{"compound": "AgIn5", "space_group": "I4/mcm", "method": "HSE06", "remark": "doubtful", "mean density of states in a window of roughly ±0.4 eV centred on E_F [states/eV per atom]": 0.332}
{"compound": "Y5Pt4", "space_group": "C2/m", "method": "PBEsol", "ΔH_f [eV atom⁻¹]": -1.08}
{"compound": "Sc4PdPt2Ga", "space_group": "R-3m", "method": "MACE-MPA-0 (machine-learned potential)", "C44 [GPa]": 35.10, "isotropic Poisson ratio (VRH)": 0.338, "polycrystalline longitudinal elastic wave velocity v_l [km/s]": 4.349, "aggregate shear-wave velocity V_S [km/s]": 2.154, "θ_D^el [K]": 273.7}
{"compound": "HfO2", "space_group": "Pbcn", "system": "-1.5% uniaxial strain along [001]", "method": "HSE06", "unit cell dimension a [Å]": 4.915, "length of lattice vector b [Å]": 5.714, "lattice parameter c [Å]": 5.128, "density [g/cm3]": 9.708, "average nearest-neighbour interatomic distance [Å]": 2.027, "shortest center-to-vertex distance in the Hf coordination polyhedron [Å]": 2.027, "experimental value": "unstrained HfO2 (phase not stated): density 10.108 g/cm³ (X-ray diffraction)"}